Calculated properties

tetragonal Ca3O8Ta2 (space group #88) | the study of doping limits (r2SCAN, against HSE06's band edges) | n-type pinning energy below the CBM 0.73 eV | p-type doping limit relative to the valence band maximum 2.09 eV